Calculated properties

Within HSE06 on r²SCAN geometries, an In atom (bonded to 5 O; to 6 O without the defect; 2.55 Å from the defect) at an O vacancy (charge 0; the missing O was bonded to 4 In; nearest metals In at 1.7 Å, In at 2.1 Å, In at 2.5 Å, In at 2.6 Å and Ga at 3.8 Å) in amorphous ternary oxide containing indium and gallium in a mole ratio of 1 to 1 (remark: such values missed their lab check, which had only other elements; a learned potential made the glass; includes a lasting rearrangement of the glass) is found to have a quadrupole coupling C_Q of ¹¹⁵In of 312 MHz.

Within r²SCAN-D4//ωB97X-D3(BJ), the gas-phase electron-impact dissociative ionization OsF + e⁻ → Os⁺ + F + 2e⁻ (remark: not checked against measurements; includes a large, rough spin-orbit shift) is found to have a thermochemical threshold energy at 0 K of 13.04 eV.

A Cl atom (bonded to Ta; Cl-Ta 2.30 Å) of intact adsorbed TaCl5 on Mo(110) surface with a 1/2 ML (2×1) oxygen overlayer in threefold sites (surface coverage 0.89 nm⁻²) was studied in PBEsol ΔSCF on r²SCAN+rVV10 geometries (remark: not checked against measurements; at best metastable, as a reacted form is lower; a charge-transfer final state, so the main line may lie higher), where its core-level Cl 2p3/2 binding-energy shift (relative to Cl bonded to Ta in gaseous TaCl5, 2.27 Å from its heavy neighbour, after adding the adsorbate-free surface's work function) equals -2.34 eV.

The reaction O-H* + SiMe2(NMe2)2 → O-SiMe2(NMe2)* + HNMe2 (first ligand exchange) on hydroxylated (101) surface of α-cristobalite SiO2, 4.9 OH nm⁻², all single silanols (periodic surface cell, 1.63 nm²) was studied in ωB97M-V//r²SCAN+rVV10 (remark: r2SCAN+rVV10 missed its lab check on barriers; a higher saddle may lie on the way; includes a rearrangement after desorption), where its overall barrier (largest rise from any state to a later one, desorption included) equals 0.44 eV.

the gas-phase dissociation InMe(OSiH3) → InMe + SiH3O was studied in r²SCAN-D4//ωB97X-D3(BJ) (remark: not checked against measurements), where its bond dissociation energy at 0 K equals 2.81 eV.

P_i in zinc-blende Si0.5Ge0.5 (space group No. 216) (ordered phase of the alloy, lowest-energy point on the hopping path) was studied in DD-r²SCAN (remark: a rival form or path lies close; not checked against measurements), where its relaxation volume (charge +1, Fermi level at the valence band top) equals 22.8 Å³ and its relaxation volume (charge +1, Fermi level at the conduction band bottom) equals 20.2 Å³.

the reaction Al(CH3CH(CH2)CH3)2(CH3CH(CH3)O)* → Al(CH3CH(CH2)CH3)(CH3CH(CH3)O)* + CH3CH(CH2)CH3* on Al-terminated Al3Ti(110) was studied in rev-vdW-DF2 (remark: this method missed its lab check; no saddle, as the path falls straight to the products), where its energy of the proposed path's top above the adsorbed reactant equals 0.00 eV and its energy of the proposed path's top relative to the gas-phase reactant equals -1.99 eV.

Within ωB97M-V//ωB97X-D3(BJ), the gas-phase dissociation Ta(NMe2)2⁻ → Ta(NMe2) + NMe2⁻ (remark: not checked against measurements) is found to have a dissociation energy at 0 K of 3.50 eV.

the gas-phase reaction AlEt3 + HF → AlEt2F + C2H6 was studied in r²SCAN-D4//PBE0-D3(BJ) (remark: not checked against measurements; the reactants first form a complex; the barrier from the reactants' complex may be much higher), where its activation enthalpy at 298 K (one step, from separated reactants) equals -40.6 kJ/mol.

A Zn atom (bonded to 4 O; 3.81 Å from the defect) at interstitial H (charge -1; as a hydroxyl; nearest metals Zn at 2.5 Å, Zn at 2.6 Å, Zn at 2.7 Å, Zn at 3.0 Å and Zn at 3.0 Å) in amorphous ternary oxide containing gallium and zinc in a mole ratio of 1 to 5 was studied in r²SCAN (remark: such values missed their lab check; a learned potential made the glass; it may ionize in a larger cell; metals trap two of the electrons, and in HSE06 such forms are almost never as stable as charge +1), where its quadrupole coupling C_Q of ⁶⁷Zn equals -9.6 MHz and its field-gradient asymmetry η equals 0.85.

the gas-phase dissociative ionization e⁻ + AlH2(nBu) → AlH(nBu)⁺ + H + 2 e⁻ was studied in ωB97M-V//ωB97X-D3(BJ) (remark: not checked against measurements), where its thermochemical threshold energy at 0 K equals 9.49 eV.

single Ir atom on freestanding 1T-HfS2 monolayer with one S vacancy in the top S layer (as adsorbed, bottom-side approach) was studied in r²SCAN+rVV10 (remark: the spin state depends on the k-mesh), where its Hirshfeld moment of Ir equals 0.01 μB and its net spin moment equals 1 μB.